Within r²SCAN+rVV10, gallium lead tin antimonide (Ga15PbSnSb15) (space group R3m, rhombohedral) is found to have a density of 5.71 g/cc, an energy relative to competing phases of 25 meV/atom and a cohesion energy of 3.09 eV per atom. BaCa3La6Sc4Mg6Ge10H6 (space group P4mm) was studied in r2SCAN, where its density equals 4.60 g/cc, its energy relative to competing phases equals 44 meV/atom, its cohesion energy equals 3.83 eV per atom and its density of states at the Fermi level equals 0.17 per eV per atom.